Q: What does r²SCAN+rVV10 give for the reaction ZnEt2 → ZnEt* + Et* (ZnEt2 = diethylzinc) on a-Al₂O₃ slab with 7.2 surface OH per nm² (simulation cell cross-section 1.11 nm²) (remark: one patch of a glass that a learned potential made; other bonds change too; the product is barely a minimum; the slab has a lower form)?
A: The d(Zn–O) of the new bond in the product is 2.12 angstrom and the d(C–Al) of the new bond in the product is 2.04 angstrom.